DFT results

We ran r2SCAN+rVV10 on a single Cu adatom on W(110), with half a layer of O in threefold hollows (2×1) and found that its shortest adatom–W bond length at the global-minimum site is 2.54 Å, its height above the topmost atom of the clean surface at the most stable adsorption site is 0.77 Å, its atoms-in-molecules (AIM) charge at the lowest-energy site is -0.02 e and its adatom local spin magnetic moment, magnitude, by Hirshfeld analysis at the energetically most favorable site is 0.00 Bohr magnetons.